Computed values

Task: estimate the r2SCAN meta-GGA result for Mn3Ni8Cu2Ga3 (P4/mmm).
Answer: volume 11.7 Å³/atom

Q: What does DFT (PBE) give for D03 YMg$_3$?
A: The volume is 24.6 Å³/atom.

Q: What does rev-vdW-DF2 give for TlBiSeBr2 (P21/m)?
A: The volume is 33.7 Å³/atom.

Task: estimate the DFT-LDA result for K2Ba2W3O12 (P1).
Answer: volume 18.9 Å³/atom